Calculated properties

When CH2OH* dissociation to CH2* and OH* on the Si termination of ZrSi2(021) (c < a < b setting) is calculated with optB88-vdW//rev-vdW-DF2 (remark: the same calculation in rev-vdW-DF2 missed its lab check), the ETS − EIS, with the adsorbed reactant as initial state is 0.99 eV.
When the gas-phase oxidative addition Rh(C2H4)2(acac) + HF → RhH(C2H4)2(acac)F (acac: acetylacetonate) is calculated with ωB97M-V//ωB97X-D3(BJ) (remark: this method missed its lab check on activation energies), the activation enthalpy ΔH‡ at 298 K for the singlet pathway from isolated reactants is 154.7 kJ/mol.
We ran HISS on a vacancy on the Ge sublattice in hexagonal GeO2 (total magnetic moment 0 μB for q = 0 and 1 μB for q = -1, metastable configuration at q = 0) (remark: it has rearranged away from the named sites; one charge is never the lowest (negative U); this method missed its lab check) and found that its (0/-1) thermodynamic transition level above the valence band edge is 3.94 eV and its (0/-1) thermodynamic transition level below the conduction band edge is 2.97 eV.
When an O vacancy with 2 N in place of 2 O beside it near the interface of amorphous Al2O3 on amorphous SiO2 (depth in a-Al2O3 = 1.2 Å, relative to interface 1) is calculated with hybrid DFT (HSE06) (remark: one site in one model), the net spin moment, q = +2 is 0.00 μ_B.
We ran r²SCAN-D4//ωB97X-D3(BJ) on the gas-phase HfHCl3···BH3 adduct formed prior to ligand exchange to HfH2Cl2 and BH2Cl (singlet state) (remark: not checked against measurements) and found that its enthalpy minus the summed enthalpies of the isolated reactants, all at 298 K is -225.6 kJ/mol.
When gaseous GeF4(OMe2) (name: (dimethyl ether)tetrafluorogermanium) is calculated with G0W0@ωB97X-D3(BJ)//ωB97X-D3(BJ) (remark: not checked against measurements), the BE of occupied level 14 (levels counted from the highest, degeneracies grouped) is 20.2 eV, the BE of occupied level 15 (levels counted from the highest, degeneracies grouped) is 22.8 eV, the BE of occupied level 16 (levels counted from the highest, degeneracies grouped) is 24.8 eV, the BE of occupied level 17 (levels counted from the highest, degeneracies grouped) is 33.6 eV, the BE of occupied level 18 (levels counted from the highest, degeneracies grouped) is 35.9 eV and the BE of occupied level 19 (levels counted from the highest, degeneracies grouped) is 37.0 eV.
We ran DFT (r2SCAN) on the antipolar Pbca phase of HfO2 with 6.25% cation-site Gd and 3.12% anion-site F substitution (unstressed, disorder represented by a single Hf30Gd2O62F2 quasirandom cell) (remark: not checked against measurements) and found that its relative energy with respect to the ferroelectric Pca2_1 phase is -11.9 meV per formula unit.
When an ordered monolayer of the sulfonic acid C10H5F17O3S (R-SO3H → RSO3* + ½ H2, R = 1H,1H,2H,2H-perfluorodecyl) on clean Ru(0001) is calculated with r²SCAN+rVV10 on rev-vdW-DF2 geometries (remark: not checked against measurements; a small difference, which magnifies errors), the reaction energy per additional molecule as coverage goes from 2.27 to 2.65 nm⁻² (negative if favourable) is -4.1 eV and the reaction energy per additional molecule as coverage goes from 2.65 to 3.17 nm⁻² (negative if favourable) is -3.4 eV.
When the reaction Al(C2H5)3F* + RuF4* → Al(C2H5)2F* + Ru(C2H5)F4* on the Al/Ru-terminated RuAl(110) surface is calculated with harmonic transition-state theory on rev-vdW-DF2 (remark: this method missed its lab check on barriers; a bond is so stretched that an adsorbate may be little more than its pieces; the barrier may be far too high, as the path may not begin at the reactant's lowest pose; the path's real top is probably higher; only an estimate, as no saddle converged; further bonds break past the saddle), the 200 °C forward rate constant per site at unit coverages, log10(k/s⁻¹) is -6.0, the 300 °C forward rate constant per site at unit coverages, log10(k/s⁻¹) is -2.5 and the 400 °C forward rate constant per site at unit coverages, log10(k/s⁻¹) is -0.1.
We ran DFT (r2SCAN) on an In atom (bonded to 6 O; 3.60 Å from the defect) at an O vacancy (charge +2; the missing O was bonded to 4 In; nearest metals In at 2.2 Å, In at 2.5 Å, In at 2.5 Å, In at 2.6 Å and In at 3.1 Å) in amorphous indium gallium zinc oxide with an atomic ratio of In:Ga:Zn = 4:1:1 (remark: such values missed their lab check, which had only other elements; a learned potential made the glass; the sign means little, as η is near 1) and found that its ¹¹⁵In quadrupolar coupling constant C_Q is -141 MHz and its quadrupole asymmetry parameter η is 0.91.
We ran r²SCAN+rVV10 on W(NtBu)2(NMe2)2 adsorbed on bare rutile TiO2(110) (molecularly adsorbed at 0.65 per nm²) (remark: partly dissociated, with a bond stretched by over 18%; at best metastable, as a reacted form is lower in r2SCAN+rVV10) and found that its shortest bond length between an W atom of the adsorbate and an O atom of the surface is 2.10 Å, its shortest bond length between an N atom of the adsorbate and an Ti atom of the surface is 2.06 Å, its largest change in W-N bond length on adsorption is 0.494 Å, its largest change in C-N bond length on adsorption is 0.031 Å and its largest change in C-H bond length on adsorption is -0.012 Å.
We ran transition-state theory on HSE06//r²SCAN+rVV10 with r²SCAN+rVV10's prefactor on a lone Au ad-atom directly on InP(110), with no layer in between (remark: the same calculation in r2SCAN+rVV10 missed its lab check on barriers) and found that its rate constant k_hop(25 °C) per path, second easiest direction is 0.078 s⁻¹, its rate constant k_hop(100 °C) per path, second easiest direction is 38 s⁻¹, its rate constant k_hop(250 °C) per path, second easiest direction is 45000 s⁻¹ and its rate constant k_hop(400 °C) per path, second easiest direction is 2.2e+06 s⁻¹.
When a Nb-for-Al substitution in Al4Sb3As (P-43m) (ordered alloy) is calculated with r²SCAN+rVV10 with HSE06 band edges (remark: spin-orbit coupling matters here, and is left out; less sure for a partly filled d or f shell), the (+1/0) thermodynamic transition level above the valence band edge is 0.33 eV and the (+1/0) thermodynamic transition level below the conduction band edge is 1.09 eV.
When anatase-type TiO2 containing 1 interstitial H and 1 Ti-site B for every 16 formula units (energetically most favorable arrangement found, stress-free cell (P1), referred to ideal anatase axes with a ≤ b, mechanically clamped single-domain response at 0 K) is calculated with DFT (LDA) (remark: the same calculation in r2SCAN+rVV10 missed its lab check), the dielectric constant along a between fields of ±1 MV/cm is 48.7, the induced polarization along the a axis at E = 1 MV/cm is 4.23 μC/cm² and the capacitive energy density at an a-axis electric field of 1 MV/cm is 2.11 J/cm³.
When an O atom (neighbours Ga at 1.93 Å (which has 4 O), Ga at 1.95 Å (5 O), Ga at 1.95 Å (3 O), Zn at 2.37 Å (6 O); 2.67 Å from the defect) at an O vacancy (charge 0; the missing O was bonded to 3 Ga; nearest metals Ga at 1.5 Å, Ga at 1.6 Å, Ga at 2.8 Å, Ga at 3.1 Å and Ga at 3.7 Å) in amorphous oxide of Ga and Zn in the atomic ratio 5:1 is calculated with LAK on r²SCAN geometries (remark: such values missed their lab check; a learned potential made the glass), the ¹⁷O C_Q is 2.36 MHz and the quadrupole asymmetry parameter η is 0.50.
When one Ar atom in amorphous phase of MgAl2O4 is calculated with transition-state theory on r²SCAN+rVV10 (remark: not checked against measurements; a learned potential made the glass; uncertain by an order of magnitude or more; a real film may be far more permeable; in some cells a lower path may be missing), the log10 permeability in mol/(m s Pa) at 25 °C (dilute-gas limit, median of 5 cells) is -88.7, the log10 permeability in mol/(m s Pa) at 200 °C (dilute-gas limit, median of 5 cells) is -61.1 and the log10 permeability in mol/(m s Pa) at 400 °C (dilute-gas limit, median of 5 cells) is -47.1.
When an ordered monolayer of the thiol C8H18S (R-SH → RS* + ½ H2, R = octyl) on clean Nb(110) (3.72 × 10¹⁴ molecules/cm², 2 per cell) is calculated with rev-vdW-DF2 (remark: not checked against measurements), the reaction energy per molecule relative to the uncoated surface and gas-phase molecules (negative = favorable) is -3.34 eV, the ΔE_rxn per unit area (vs uncoated surface + gas, negative if exothermic) is -12.4 eV/nm² and the work function of the bare surface is 4.70 eV.
We ran DD-RSH-CAM on a Bi-for-B substitution in Al7BN8 (Cm) (ordered alloy) and found that its E_ZPL (electron capture, initial charge +1) is 3.30 eV, its structural relaxation energy after a defect of charge +1 captures an electron is 0.73 eV, its mean energy of the phonons coupled to electron capture by a center of charge +1 is 83 meV, its lower bound on the Huang–Rhys factor S for electron capture in charge state +1 is 8.8, its classical electron capture barrier ΔEb (initial charge +1) is 2.27 eV and its peak emission energy Eem for electron capture at charge +1 (if radiative) is 2.57 eV.
When an O atom (bonded to 2 In and 2 Ga; to 1 In and 2 Ga without the defect; 3.20 Å from the defect) at an O vacancy (charge 0; the missing O was bonded to 2 In and 2 Ga; nearest metals In at 1.8 Å, Ga at 1.8 Å, In at 2.1 Å, Ga at 2.3 Å and Ga at 3.7 Å) in amorphous oxide of In and Ga in the atomic ratio 2:1 is calculated with DFT (r2SCAN) (remark: such values missed their lab check; a learned potential made the glass), the ¹⁷O C_Q is 2.09 MHz and the quadrupole asymmetry parameter η is 0.37.
We ran DD-PBE0 on HSE06 geometries on Mg on a lattice site adjacent to Sn on a lattice site in C (Fd-3m) (charge +1, spin 1/2, about Cs symmetry, nucleus: C with 3 C at 1.50 to 1.52 Å and 1 Sn at 1.99 Å, with the most spin, mean of 2 alike) and found that its ¹³C isotropic hyperfine parameter a_iso is 29.4 MHz, its dipolar ¹³C hyperfine coupling constant T (A∥ = a_iso + 2T) is 20.6 MHz and its spin density integrated over the atom's Voronoi cell is 0.167 electrons.
When the recoil ejection of TiO from the surface of clean TiN(100) after replacing N with 2 O at 8.4 nm⁻² (kick away from the surface along its normal, on TiO as a whole incl. bridging ligands, 1 Ti-N, 3 Ti-O and 2 O-Ti anchoring bonds, Ti 2.55 Å below the topmost atom, 0.71 nm² cell, 0 K) is calculated with DFT (r2SCAN), the d(Ti–N) for the bond to the surface before the kick is 1.90 Å, the mean d_Ti-O to the surface prior to the kick is 1.96 Å, the mean d_O-Ti to the surface prior to the kick is 2.02 Å, the d_Ti–O (intragroup, before kick) is 1.91 Å, the pre-recoil total Bader charge of the fragment is 0.83 e and the QTAIM charge of the kicked Ti atom prior to the kick is 2.04 e.
We ran LAK on r²SCAN+rVV10 geometries on As-doped 2H-MoS2 (P63/mmc) with 1.56% of S sites substituted (5.8×10²⁰ cm⁻³) (layered bulk, periodic dopants (q = 0), undoped r2SCAN+rVV10 cell, w/o SOC) (remark: the same calculation in HSE06 missed its lab check) and found that its hole optical effective mass along c from the rigid bands of the pristine host at equal carrier density is 1.05 m0 and its m_opt,⊥c of the pristine host under rigid-band hole doping to the same carrier concentration is 0.759 m0.
We ran r²SCAN+rVV10//rev-vdW-DF2 on the reaction Mo(CH2CHCH2)Cp(CO)2* → Mo(CH2CCH2)Cp(CO)2* + H* on Mo(321) precovered with 10.8 H per nm² (in-plane cell area 1.67 nm²) (remark: the same calculation in rev-vdW-DF2 missed its lab check on clean surfaces' barriers; the barrier may be too low, as DFT didn't follow the whole path; the clean surface was searched harder than the layer) and found that its difference in gas-referenced transition-state energy between the covered and clean surfaces (covered − clean) is 2.23 eV.
We ran BEEF-vdW on rev-vdW-DF2 geometries on an ordered monolayer of the alkyne C12H5F17 (R-C≡CH → RCC* + ½ H2, R = 1H,1H,2H,2H-perfluorodecyl) on clean Au(111) (2.29 × 10¹⁴ molecules/cm², 1 per cell) (remark: this kind of calculation missed its lab check; such changes were mostly too negative; without the herringbone reconstruction) and found that its work function change upon coating is -0.51 eV.
We ran r²SCAN+rVV10 on the antipolar Pbca phase of HfO2 with La substituted on 6.25% of the cation sites and 1.56% of the O sites vacant for charge compensation (polar-phase (001) in-plane lattice, ε∥ = 0%, this phase in its lowest-energy epitaxial orientation, single quasirandom Hf30La2O63 supercell) (remark: not checked against measurements) and found that its shortest axis of the pseudocubic unit cell is 5.043 Å, its middle pseudocubic lattice parameter is 5.080 Å and its longest pseudocubic lattice constant is 5.263 Å.
When Pt on Ru's site in RuSi (Pm-3m) is calculated with DFT (r2SCAN), the net Bader charge of platinum is -1.14 e, the local magnetic moment on Pt is 0 μ_B, the relaxation volume is 4.2 Å^3, the nearest Pt–Si separation is 2.60 Å and the nearest Pt–Ru separation is 2.88 Å.
We ran DFT (r2SCAN) on a Hf-for-In substitution adjacent to a Mg-for-In substitution in cubic In2O3 (lowest-energy configuration for each charge state) (remark: not checked against measurements) and found that its P_min (q = 0), lowest principal value of the elastic dipole tensor Pij (P > 0 for expansion) is -7.4 eV, its second-largest principal component of the elastic dipole tensor for charge state 0 (positive if the defect expands the lattice) is -6.6 eV and its P1 in the 0 charge state (elastic dipole principal values ordered P1 ≥ P2 ≥ P3, positive for dilatation of the crystal) is -6.3 eV.
When a Ga atom (in CH3Ga; bonded to C, and to 3 Pt of the surface) of reacted GaMe3 (split into CH3Ga (on Pt) and 2 × CH3 (on Pt)) on clean Pt(111) (at a coverage of 0.94/nm²) is calculated with PBEsol ΔSCF on r²SCAN+rVV10 geometries (remark: its lab check passed, but had no case like this; its calibration, in a metal, may not carry over; other products may be lower), the Ga 2p3/2 BE (vs. EF, one-point calibration to experiment) is 1116.24 eV.
When dissolved Al in Ag (Fm-3m) is calculated with RPBE on r²SCAN geometries (remark: the same calculation in r2SCAN missed its lab check on differences between solutes), the equilibrium activation energy for diffusion by the vacancy mechanism, relative to its most stable site is 1.04 eV.
When a vacant In site close to the coherent, pseudomorphic In0.5Ga0.5As/InP(001) interface (5.1 Å into the In0.5Ga0.5As from interface 1, site bonded to 4 As) is calculated with hybrid DFT (HSE06) (remark: one site in one model; a metastable level; this method missed its lab check), the vertical transition level relative to the valence band maximum of In0.5Ga0.5As, q = -1 → -2 is 0.52 eV, the E_relax after vertical transition (-1 → -2) is 0.18 eV, the vertical transition level relative to the valence band maximum of In0.5Ga0.5As, q = -2 → -1 is 0.18 eV, the E_relax after vertical transition (-2 → -1) is 0.16 eV and the configuration coordinate displacement ΔQ for the -1/-2 transition is 3.9 amu^½ Å.
We ran optB88-vdW on rev-vdW-DF2 geometries on an ordered monolayer of the sulfonic acid C4H10O3S (R-SO3H → RSO3* + ½ H2, R = butyl) on clean Ni(111) (3.21 × 10¹⁴ molecules/cm², 1 per cell) (remark: this kind of calculation missed its lab check; such changes were mostly too negative; noisy by about 0.05 eV) and found that its work function change upon coating is -0.05 eV.
When an O atom (bonded to 2 Ga and 1 Zn; 3.91 Å from the defect) at interstitial H (charge -1; as H on metal; nearest metals Ga at 1.6 Å, Zn at 1.8 Å, Ga at 2.8 Å, Ga at 2.9 Å and Ga at 3.0 Å) in amorphous indium gallium zinc oxide with an atomic ratio of In:Ga:Zn = 1:4:1 is calculated with DFT (r2SCAN) (remark: not checked against measurements; a learned potential made the glass; usually not the lowest form at this charge; without the cell's charged background, about 0.2 eV higher per unit of positive charge; with the core hole its sign may differ), the initial-state O 1s core-level shift (CLS) from the mean O binding energy in the defect-free film is 0.65 eV and the initial-state O 1s core-level shift (CLS) from the same atom's binding energy in the pristine structure is -0.14 eV.